Computed values

According to HSE06 with spin-orbit coupling, SSn (Ama2, #40) has a HSE06 spin splitting at the conduction band minimum of 0.000 meV, an E_g (HSE06+SOC) of 0.34 eV, a HSE06 spin-splitting energy ΔE at the VBM of 1 meV, a linear spin-splitting coefficient at the conduction band minimum (HSE06) of 0.04 eV Å, an E_g^dir − E_g (HSE06+SOC) of 0.77 eV and a valence-band-edge valley splitting calculated with HSE06 of 1 meV. In experiments on SSn (orthorhombic, Pnma), the band gap is 1.11 eV (single crystal, 77 K, indirect, optical absorption).
According to HSE06 with spin-orbit coupling, As2BiCa2Hg2K2Na2Sb (Pmn2_1, #31) has a HSE06 spin splitting at the conduction band minimum of 180 meV, a linear spin-splitting coefficient at the conduction band minimum (HSE06) of 4.35 eV Å, a HSE06 Rashba fraction of the CBM spin texture of 52 %, a fraction of the CBM spin texture along a single axis (HSE06) of 100 %, an overall proportion of CBM spin polarization along one axis from HSE06 of 100 % and a valence-band-edge valley splitting calculated with HSE06 of 0.000 meV.
According to HSE06 with spin-orbit coupling, BiC2NaO6 (Pmc2_1, #26) has a HSE06 spin splitting at the conduction band minimum of 9 meV, a linear spin-splitting coefficient at the conduction band minimum (HSE06) of 0.16 eV Å, a HSE06 Rashba fraction of the CBM spin texture of 32 %, a fraction of the CBM spin texture along a single axis (HSE06) of 97 %, an overall proportion of CBM spin polarization along one axis from HSE06 of 94 % and a valence-band-edge valley splitting calculated with HSE06 of 0.000 meV.
At the HSE06 with spin-orbit coupling level, AuPS4 (P-1) shows a HSE06 spin splitting at the conduction band minimum of 0.000 meV, an E_g (HSE06+SOC) of 1.81 eV, a HSE06 spin-splitting energy ΔE at the VBM of 0.000 meV, a coefficient of the k-linear term in the valence-band-edge spin splitting calculated with HSE06 of 0.00 eV Å, a linear spin-splitting coefficient at the conduction band minimum (HSE06) of 0.00 eV Å and an E_g^dir − E_g (HSE06+SOC) of 0.47 eV.
According to HSE06 with spin-orbit coupling, HfO2 (Pmn21) has a HSE06 spin splitting at the conduction band minimum of 124 meV, an E_g (HSE06+SOC) of 5.44 eV, a HSE06 spin-splitting energy ΔE at the VBM of 1 meV, a coefficient of the k-linear term in the valence-band-edge spin splitting calculated with HSE06 of 0.03 eV Å, an E_g^dir − E_g (HSE06+SOC) of 0.27 eV and a valence-band-edge valley splitting calculated with HSE06 of 0.000 meV. Experimentally, HfO2 (amorphous) has a band gap of 5.7 eV (electron energy loss spectroscopy).
At the HSE06 with spin-orbit coupling level, BiO2Tl (P4mm, #99) shows a HSE06 spin splitting at the conduction band minimum of 23 meV, an E_g (HSE06+SOC) of 1.98 eV, a HSE06 spin-splitting energy ΔE at the VBM of 24 meV, a linear spin-splitting coefficient at the conduction band minimum (HSE06) of 0.56 eV Å, an E_g^dir − E_g (HSE06+SOC) of 0.47 eV and a valence-band-edge valley splitting calculated with HSE06 of 24 meV.
According to HSE06 with spin-orbit coupling, Al4BiBrP4S20Sn3 (P1, #1) has a HSE06 spin splitting at the conduction band minimum of 280 meV, a valence-band-edge valley splitting calculated with HSE06 of 0.000 meV and an E_g^dir − E_g (HSE06+SOC) of 0.11 eV.
At the HSE06 with spin-orbit coupling level, AgBiC2O6 (R3m, #160) shows a HSE06 spin splitting at the conduction band minimum of 0.000 meV, an E_g (HSE06+SOC) of 3.22 eV, a fraction of the valence-band-edge spin texture along a single axis (HSE06) of 51 %, a HSE06 spin-splitting energy ΔE at the VBM of 26 meV, a coefficient of the k-linear term in the valence-band-edge spin splitting calculated with HSE06 of 0.11 eV Å and a linear spin-splitting coefficient at the conduction band minimum (HSE06) of 0.02 eV Å.
According to HSE06 with spin-orbit coupling, AgAl2HgSbTe3 (Pmm2, #25) has a HSE06 spin splitting at the conduction band minimum of 0.000 meV, a linear spin-splitting coefficient at the conduction band minimum (HSE06) of 0.36 eV Å, a HSE06 Rashba fraction of the CBM spin texture of 1 %, a fraction of the CBM spin texture along a single axis (HSE06) of 59 %, an overall proportion of CBM spin polarization along one axis from HSE06 of 59 % and a valence-band-edge valley splitting calculated with HSE06 of 0.000 meV.
According to HSE06 with spin-orbit coupling, Ag2BiHg2Al4SbTe6 (Pmm2) has a HSE06 spin splitting at the conduction band minimum of 3 meV, a linear spin-splitting coefficient at the conduction band minimum (HSE06) of 0.61 eV Å, a HSE06 Rashba fraction of the CBM spin texture of 0.00 %, a fraction of the CBM spin texture along a single axis (HSE06) of 51 %, an overall proportion of CBM spin polarization along one axis from HSE06 of 51 % and a valence-band-edge valley splitting calculated with HSE06 of 0.000 meV.
At the HSE06 with spin-orbit coupling level, N2O (Pnma, #62) shows a HSE06 spin splitting at the conduction band minimum of 0.000 meV, an E_g (HSE06+SOC) of 7.60 eV, a HSE06 spin-splitting energy ΔE at the VBM of 0.000 meV, a coefficient of the k-linear term in the valence-band-edge spin splitting calculated with HSE06 of 0.00 eV Å, a linear spin-splitting coefficient at the conduction band minimum (HSE06) of 0.00 eV Å and an E_g^dir − E_g (HSE06+SOC) of 0.04 eV.
At the HSE06 with spin-orbit coupling level, CF4 phase II shows a HSE06 spin splitting at the conduction band minimum of 0.000 meV, an E_g (HSE06+SOC) of 11.73 eV, a HSE06 spin-splitting energy ΔE at the VBM of 0.000 meV, a coefficient of the k-linear term in the valence-band-edge spin splitting calculated with HSE06 of 0.00 eV Å, a linear spin-splitting coefficient at the conduction band minimum (HSE06) of 0.00 eV Å and an E_g^dir − E_g (HSE06+SOC) of 0.06 eV.